Crystal	Space group	Case	Functional	Result
orthorhombic ordered Ge0.25Si0.75O2	Cmmm, No. 65	ε_biax = -1.5% in the (001) plane	PBEsol	maximum first-shell Si–neighbour separation r_max 1.809 Å; out-of-plane strain ε⊥ for the (001) orientation 0.880 %
Ge3Si3N8	Cc	+0.75% biaxial strain in the (001) plane	PBE	maximum first-shell Si–neighbour separation r_max 1.779 Å; out-of-plane strain ε⊥ for the (001) orientation -0.437 %
GeSi3	P2/m	+1% uniaxial strain along [100]	PBE	maximum first-shell Si–neighbour separation r_max 2.455 Å; strain averaged over the two transverse directions -0.133 %
monoclinic ordered Si1.5Ge0.5C	Cm, No. 8	at a pressure of 3 GPa	PBEsol	maximum first-shell Si–neighbour separation r_max 2.437 Å; ΔV/V -7.596 %